DFT results

compound & symmetry & case & method & remark & B–In bond-stretching force constant (4 nearest In neighbours) [eV/Å²] \\
\hline
zinc-blende InAs & F-43m & B on As's site, charge -2 & PBEsol & the host's gap nearly or wholly closes in this functional & 6.7 \\